Computed values

We ran VASP (PBEsol) on ZnTe grown at 1000 °C and anion share 0.5 with P and S doping concentrations of 10^19.1 and 10^20.7 cm⁻³ and found that its log10 of the holes per cm³ is 19.21, its acceptor level is 0.0447 eV, its log10 of the compensating charge per cm³ is 13.83 and its supersaturation is -0.0166 eV.